Calculated properties

NbCu2 (P6/mmm), (10-10) surface, 11.0 Å film | r2SCAN+D3(BJ)-ATM | electron work function: 5.14 eV
LaPd2Au (Pmma) | MACE-MPA-0 (machine-learned potential) | min. optical phonon freq. at Γ (imag. as negative): 22.81 cm-1
Co3 Cu1 Ni4 (P2/m), neutral antisite nickel on the cobalt sublattice (NiCo) (site 1 of 2), 32-atom host supercell, chemical potentials taken from the elemental phases | r2SCAN+rVV10 (remark: doubtful: it includes the strain energy of another functional's geometry) | E_form: -0.07 eV
Bi1 C2 Zn1 Zr4 (P-6m2), neutral carbon vacancy (VC), cell size N_atoms = 32 | HSE06 | density of states within about 0.4 eV of the Fermi energy: 0.437 states/eV per atom
Mg2NiS3O (Amm2) | PBEsol+U | calculated band gap: 0.00 eV
MoVS4, neutral S vacancy (next to 1 Mo and 2 V) in a sheet, 36-atom cell | LDA | electron work function: 5.88 eV
Si4 Ti3 Zr2 (P2_1/c) | r2SCAN | formation energy: -0.97 eV atom⁻¹
Ag1 Ga1 P2 S2 Se4 (C2) | MACE-MPA-0+D3(BJ) (machine-learned potential) | Hill-averaged shear modulus G_H: 12.91 GPa | VRH-averaged elastic modulus E: 33.91 GPa | highest Gamma-point phonon wavenumber of the calculated cell: 517.9 cm-1 | energy relative to the composition-weighted average of AgGaP2S6 and AgGaP2Se6 in their C2 forms: 5.216 meV per atom | Poisson's ratio (Hill): 0.313
F3 Ga1 Rb1 (P-1) | PBEsol | average volume per atom: 19.0 Å³ per atom
Ag3 In2 Sn2 (C2/m) | r2SCAN | density of states within about 0.2 eV of the Fermi energy: 0.313 states/eV per atom
AuAl (P63/mcm), (0001) surface, 9.5 Å film | r2SCAN | density of states within about 0.2 eV of the Fermi energy: 0.281 states/eV per atom
O12 Te1 W3 (R-3) | HSE06 (remark: doubtful: it includes the strain energy of another functional's geometry) | energy relative to the composition-weighted average of TeO3 and WO3 in their R-3c forms: -2.316 meV per atom